First-principles data

Within r²SCAN, Zn4Sr [I4/mmm, tetragonal] is found to have a calculated E_gap of 0.0 eV.